DFT results

Calculations on SrYAg2 (P4/mmm) (on the lattice of SrCaAg2) with DFT (r2SCAN) yield a resistivity at 300 K of 22.6 μΩ cm.
Calculations on Nb$_2$Pt (#140) (in the Nb$_2$Co lattice) with DFT (PBEsol) yield a resistivity at 300 K of 51.7 μΩ cm.
Calculations on SrInZn$_2$Ga (#44) with DFT (r2SCAN) yield a resistivity at 300 K of 15.1 μΩ cm.
With DFT (PBEsol), we obtain for Ti$_3$WN$_2$ (#44) a resistivity at 300 K of 64.0 μΩ cm.
With DFT (r2SCAN), we obtain for YCu$_4$Ag (#216) (in the YPd$_4$Ag lattice) a resistivity at 300 K of 38.9 μΩ cm.
With DFT (r2SCAN), we obtain for BaSrPdAl (R3m) a resistivity at 300 K of 71.5 μΩ cm.
With DFT (r2SCAN), we obtain for MgTiAu$_2$ (#194) (in the MgScAu$_2$ lattice) (remark: doubtful) a resistivity at 300 K of 152.3 μΩ cm.
With DFT (PBEsol), we obtain for Ir$_2$GeSb (#26) a resistivity at 300 K of 20.4 μΩ cm.
With DFT (PBEsol), we obtain for TaHfMo$_2$P$_4$ (#25) a resistivity at 300 K of 33.4 μΩ cm.
With DFT (PBEsol), we obtain for LaNi (#63) a resistivity at 300 K of 33.0 μΩ cm.
With DFT (PBEsol), we obtain for Ru$_2$RhAl$_3$ (#65) a resistivity at 300 K of 8.7 μΩ cm.
With DFT (PBEsol), we obtain for TiAuB (#164) a resistivity at 300 K of 35.3 μΩ cm.